First-principles data

HfZrPdZn in P4mm | optB88-vdW | density of states within about 0.2 eV of the Fermi level 0.867 states/eV per atom | mean Fermi velocity 2.931 10⁵ m/s
Cs2CaCl2I2 in I4/mmm, +3% uniaxial strain along [100], other dimensions held | PBEsol | energy relative to the unstrained cell 3.824 meV/atom | uniaxial stress, positive in tension 0.985 GPa
MgHg2Zn5S8 in P3m1 | M06-2X | calculated smallest direct gap 4.245 eV
In5P2As2Sb in Cm, +0.8% uniaxial strain along [100] | r²SCAN | longest distance from P to its first shell of neighbours 2.595 Å | mean transverse strain -0.187 %
RhGaS in No. 31 | PET-OMat-S (machine-learned potential) | bulk modulus 110 GPa
Ge3Si5 in P-4m2, +3.6% biaxial strain in the (110) plane, other dimensions held | PBEsol | calculated band gap 0.2 eV
GaAl₂P₂As in No. 119, under uniaxial strain of +3% in the [110] direction | PET-MAD-S 1.6 (machine-learned potential) | volume 21 Å³ per atom
NiIn₂ in No. 225, +2% (001) biaxial strain | SevenNet-l3i5 (machine-learned potential) | volume 21 Å³ per atom